First-principles data

According to DFT (r2SCAN), triclinic NaLa₂TaS₅O in P1 (remark: doubtful: the cell and its end members may not have kept one structure) has an energy of mixing from NaLa2TaO6 and NaLa2TaS6 in the R3 structure of -18.38 meV/atom.